DFT results

K₃In₂Br₅ in No. 139 by PBEsol → volume 34.7 Å³ per atom
VNi₅ in No. 65, uniaxial strain ε = -3% along [001] by r2SCAN → volume 10.7 Å³ per atom
NaBa₂O₆At in No. 225, uniaxial strain ε = -3.6% along [001] by PET-MAD-S 1.6 (machine-learned potential) → volume 15.0 Å³ per atom
RuAgF₆ in No. 148, uniaxial strain ε = +1.2% along [0001] by PET-OMat-S (machine-learned potential) → volume 16.5 Å³ per atom
HfCrNb₂C₄ in No. 12, spin-polarized, FM by PBEsol → volume 10.7 Å³ per atom
Pt₈Cu₃AgGa₄ in No. 71, external pressure of 5 GPa by r2SCAN → volume 14.0 Å³ per atom
ZrCoSi in No. 62, (010)-plane biaxial strain: +2.4% by r2SCAN → volume 15.0 Å³ per atom
IrAu₇ in No. 225 by PBEsol → volume 16.6 Å³ per atom
Pd₄CoNiIn₆ in No. 139 by SevenNet-0 (machine-learned potential) → volume 17.1 Å³ per atom
Fe₄CoNi₂ in No. 42, (001)-plane biaxial strain: +2% by PET-OMat-S (machine-learned potential) → volume 11.6 Å³ per atom
ScNiLiAl in F-43m by PBEsol → volume 14.3 Å³ per atom
Ag₃HfRh₈ in No. 156 by HSE06 → volume 15.6 Å³ per atom
InB₃N₄ in No. 44 by PET-MAD-S 1.6+D3(BJ) (machine-learned potential) → volume 11.7 Å³ per atom
CsAuF6 in R-3 by PBEsol → volume 18.1 Å³ per atom
Ta₆MoW₄Ru in No. 44 by r2SCAN → volume 16.6 Å³ per atom
FeCoMn in No. 62, uniaxial strain ε = -1% along [010] by PBEsol → volume 9.9 Å³ per atom